{"compound": "Ga5BiP4", "space_group": "I-4", "method": "r²SCAN+rVV10", "density [g/cm³]": 5.17, "energy above competing phases [meV/atom]": 50, "cohesive energy [eV/atom]": 3.55}
{"compound": "Cu3Sc5S4", "space_group": "R-3m", "method": "r²SCAN", "volume [Å³/atom]": 17.2}
{"compound": "Ru3H", "space_group": "P63/mmc", "method": "r²SCAN", "net moment [μB/atom]": 0.00}
{"compound": "DyPtAu", "space_group": "Pnma", "system": "(001) surface", "method": "r²SCAN", "surface energy [J/m2]": 1.30}
{"compound": "In2Sn3Si2", "space_group": "I4/mmm", "method": "r²SCAN", "volume [Å³/atom]": 25.1}
{"compound": "ordered Cd0.2Zn0.8O", "space_group": "Pna2_1", "method": "r²SCAN", "energy of formation [eV/atom]": -1.54}
{"compound": "chalcopyrite ZnSiP2", "space_group": "I-42d", "method": "LAK", "energy of formation [eV/atom]": -0.44, "experiment": "formation enthalpy = -123.9 kJ/mol"}
{"compound": "MnPd7", "space_group": "Fm-3m", "method": "r²SCAN", "theoretical band gap [eV]": 0.00}
{"compound": "Sc2RhIr11Sn2B2", "space_group": "Cm", "system": "(110) face", "method": "r²SCAN", "surface energy [J/m2]": 2.39}
{"compound": "Hf5MnSb3", "space_group": "P6_3/mcm", "system": "(10-10) face", "method": "r²SCAN", "surface energy [J/m2]": 1.05}
{"compound": "Mn5B3", "space_group": "I4/mcm", "system": "(105) face", "method": "r²SCAN", "surface energy [J/m2]": 2.55}
{"compound": "Ga3VO7", "space_group": "C2", "system": "(10-1) face", "method": "r²SCAN", "surface energy [J/m2]": 0.85}